- Hf2TaN4 (Cmmm, no. 65): DFT-PBE enthalpy of formation -1.36 eV per atom
- NaLiPb2Te3 (R3m, no. 160): DFT-r2SCAN enthalpy of formation -0.75 eV per atom
- CdBrF (R-3m, no. 166): r2SCAN+D4 enthalpy of formation -1.78 eV per atom
- CaCdPb2 (P4/mmm, no. 123): DFT-PBEsol enthalpy of formation -0.22 eV per atom
- AgBe3AlS5 (P3m1, no. 156): DFT-r2SCAN enthalpy of formation -1.06 eV per atom
- PbZrO3 (Pbam): DFT-r2SCAN enthalpy of formation -2.71 eV per atom
- BiSbO3 (P21/c): r2SCAN+rVV10 enthalpy of formation -1.39 eV per atom
- Cs2SnGeI6 (Cm, no. 8): r2SCAN+rVV10 enthalpy of formation -0.98 eV per atom
- TlPdPS4 (P42/mcm): r2SCAN+rVV10 enthalpy of formation -0.41 eV per atom
- Nb2Sn (I4/mmm, no. 139): DFT-r2SCAN enthalpy of formation -0.19 eV per atom
- ZrCo2B2 (I4/mmm, no. 139): DFT-r2SCAN enthalpy of formation -0.61 eV per atom
- Y2Br3 (yttrium sesquibromide) (C2/m, no. 12): rev-vdW-DF2 enthalpy of formation -1.58 eV per atom